First-principles data

monoclinic LuYMg8Rb2Sb8 (C2/m) (-2% biaxial strain parallel to (001)) was studied in GGA-PBEsol, where its lattice constant a equals 14.92 Å, its lattice constant b equals 9.130 Å, its lattice constant c equals 11.01 Å, its density equals 4.716 g/cm³, its mean distance to the nearest neighbour equals 2.888 Å and its shortest distance from Mg to its first shell of neighbours equals 2.771 Å. rhombohedral Al2S3 (aluminum sulfide) (R-3c) (+2% biaxial strain parallel to (0001)) was studied in GGA-PBE, where its lattice constant a equals 6.195 Å, its lattice constant c equals 16.27 Å, its density equals 2.767 g/cm³, its mean distance to the nearest neighbour equals 2.422 Å, its shortest distance from S to its first shell of neighbours equals 2.422 Å and its longest distance from S to its first shell of neighbours equals 2.484 Å. When unstrained Al2S3 (γ, R-3c) is measured, the density is 2.36 g/cm³. Within GGA-PBEsol, GaAl3Sb4 (Pmm2) (at 2 GPa) is found to have a lattice constant a of 4.155 Å, a lattice constant b of 5.650 Å, a lattice constant c of 8.932 Å, a density of 5.051 g/cm³, a mean distance to the nearest neighbour of 2.690 Å and a shortest distance from Al to its first shell of neighbours of 2.688 Å. Within r²SCAN, orthorhombic Ti2NbHfSi4 (Pmmm) (at 6 GPa) is found to have a lattice constant a of 3.603 Å, a lattice constant b of 4.399 Å, a lattice constant c of 7.528 Å, a density of 6.673 g/cm³, a mean distance to the nearest neighbour of 2.578 Å and a shortest distance from Nb to its first shell of neighbours of 2.655 Å. hexagonal VN (vanadium nitride) (P6_3/mmc) (+0.5% biaxial strain parallel to (0001)) was studied in GGA-PBEsol, where its lattice constant a equals 2.757 Å, its lattice constant c equals 5.092 Å, its density equals 6.436 g/cm³, its mean distance to the nearest neighbour equals 2.038 Å, its shortest distance from V to its first shell of neighbours equals 2.038 Å and its longest distance from V to its first shell of neighbours equals 2.038 Å. Measurements on unstrained VN (NaCl type, Fm-3m) find a density of 6.102 g/cm³ (X-ray density). Within GGA-PBEsol, monoclinic Ge2BiSbTe5 (Cm) (+0.8% biaxial strain parallel to (001)) is found to have a lattice constant a of 13.55 Å, a lattice constant b of 6.089 Å, a lattice constant c of 9.517 Å, a density of 6.667 g/cm³, a mean distance to the nearest neighbour of 2.853 Å and a shortest distance from Te to its first shell of neighbours of 2.732 Å. monoclinic ordered Si0.5Ge2.5N4 (Pm) (+1.5% biaxial strain parallel to (001)) was studied in r²SCAN, where its lattice constant a equals 8.082 Å, its lattice constant b equals 3.100 Å, its lattice constant c equals 7.939 Å, its density equals 4.879 g/cm³, its mean distance to the nearest neighbour equals 1.815 Å and its shortest distance from Si to its first shell of neighbours equals 1.735 Å. Within rVV10, monoclinic MoPt2SnS8 (Cm) is found to have a lattice constant a of 23.01 Å, a lattice constant b of 3.578 Å, a lattice constant c of 6.268 Å, a density of 5.744 g/cm³, a mean distance to the nearest neighbour of 2.440 Å and a β of the conventional cell of 105.2 °. monoclinic ZnMnSSe (Cm) was studied in GGA-PBE, where its lattice constant a equals 6.844 Å, its lattice constant b equals 4.003 Å, its lattice constant c equals 6.917 Å, its density equals 4.295 g/cm³, its mean distance to the nearest neighbour equals 2.393 Å and its β of the conventional cell equals 109.2 °. cubic BN (boron nitride) (F-43m) was studied in GGA-PBE, where its lattice constant a equals 3.626 Å, its density equals 3.459 g/cm³, its mean distance to the nearest neighbour equals 1.570 Å, its shortest distance from B to its first shell of neighbours equals 1.570 Å and its longest distance from B to its first shell of neighbours equals 1.570 Å. Experiment gives it a = 3.615 Å (zincblende, 298 K) and a density of 3.48 g/cm³ (cubic, zincblende, theoretical density). trigonal ordered Mg0.5Zn0.5O (P3m1) (-0.8% biaxial strain parallel to (0001)) was studied in GGA-PBE, where its lattice constant a equals 3.272 Å, its lattice constant c equals 15.77 Å, its density equals 4.146 g/cm³, its mean distance to the nearest neighbour equals 1.989 Å, its shortest distance from Zn to its first shell of neighbours equals 1.997 Å and its longest distance from Zn to its first shell of neighbours equals 2.014 Å. triclinic ordered ZrBr1.5Cl2.5 (P1) (+1% biaxial strain parallel to (001)) was studied in PBE+D3(BJ), where its lattice constant a equals 6.372 Å, its lattice constant b equals 6.556 Å, its lattice constant c equals 7.560 Å, its density equals 3.324 g/cm³, its mean distance to the nearest neighbour equals 2.446 Å and its shortest distance from Zr to its first shell of neighbours equals 2.329 Å. TiPt2CoSi4 (Pm) (-0.75% uniaxial strain along [010]) was studied in GGA-PBE, where its lattice constant a equals 5.471 Å, its lattice constant b equals 3.465 Å, its lattice constant c equals 6.172 Å, its density equals 8.649 g/cm³, its mean distance to the nearest neighbour equals 2.403 Å and its shortest distance from Co to its first shell of neighbours equals 2.327 Å. cubic Al2NiLi (Fm-3m) (at 4 GPa) was studied in GGA-PBE, where its lattice constant a equals 5.818 Å, its density equals 4.034 g/cm³, its mean distance to the nearest neighbour equals 2.519 Å, its shortest distance from Ni to its first shell of neighbours equals 2.519 Å, its longest distance from Ni to its first shell of neighbours equals 2.519 Å and its change in volume equals -3.518 %. rhombohedral Pd4MnMgLi2 (R-3m) (-2.4% biaxial strain parallel to (0001)) was studied in GGA-PBEsol, where its lattice constant a equals 4.176 Å, its lattice constant c equals 21.38 Å, its density equals 8.005 g/cm³, its mean distance to the nearest neighbour equals 2.566 Å, its shortest distance from Mg to its first shell of neighbours equals 2.591 Å and its longest distance from Mg to its first shell of neighbours equals 2.685 Å. orthorhombic MnS2 (manganese disulfide) (Pnma) was studied in GGA-PBEsol, where its lattice constant a equals 11.45 Å, its lattice constant b equals 3.261 Å, its lattice constant c equals 5.021 Å, its density equals 4.219 g/cm³, its mean distance to the nearest neighbour equals 2.246 Å and its shortest distance from S to its first shell of neighbours equals 2.219 Å. Experiment gives MnS2 (hauerite, Pa-3) a density of 3.46 g/cm³ (specific gravity).